- Bi3SbTe6 (Pm): r2SCAN+D3(BJ) volume 34.5 Å³ per atom
- Rb2NaInI4 (P2/m): r2SCAN+D3(BJ)-ATM mean electron effective mass 0.55 electron masses
- Nb (Fddd): r²SCAN density of states within about 0.2 eV of the Fermi level 1.072 states/eV per atom, mean Fermi velocity 5.744 10⁵ m/s
- CdZn4Se4Te (Imm2), at 1.5 GPa: r²SCAN lowest optical phonon at the zone centre (negative if imaginary) 33.99 cm⁻¹